Calculated properties

When chlorine at the oxygen position in bixbyite Y<sub>2</sub>O<sub>3</sub> (charge -1, spin 1, about C1 symmetry, nucleus: Y with 6 O at 2.23 to 2.38 Å, 3.47 Å from the atom with the most spin) is calculated with r2SCAN on HSE06 geometries (remark: hardly checked against measurements for such a metal; the orbital term is left out, and may be large; the isotropic part lacks core polarization), the ⁸⁹Y isotropic hyperfine coupling constant is -7.25 MHz and the anisotropic ⁸⁹Y hyperfine parameter b (A∥ = a + 2b) is -1.33 MHz.